First-principles data

Task: estimate the DD-PBE0 on HSE06 geometries result for Os(i) in Si (charge +1, spin 1/2, about D2d symmetry) (remark: sensitive to the k-mesh).
Answer: net spin on all the Os atoms 0.37 electrons and net spin on all the Si atoms 0.63 electrons